Simulation summary

Within PBEsol, a sheet of Zr3S2Se4 is found to have an ionization potential of 5.68 eV. Within LDA, a neutral K vacancy (next to 4 K and 6 Tl) in K-Tl compound KTl (Cmce, orthorhombic) (24-atom cell, Tl-rich growth conditions) (remark: doubtful: it includes the strain energy of another functional's geometry) is found to have a defect formation energy of 1.04 eV. A (1 0 0) slab of scandium hafnium germanide (Sc2HfGe2) (P4/mbm, tetragonal) (10.7 Å thick) was studied in PBEsol, where its work function equals 3.62 eV. VRhSb (F-43m) was studied in LDA (remark: doubtful: it includes the strain energy of another functional's geometry), where its energy of formation equals -0.22 eV per atom.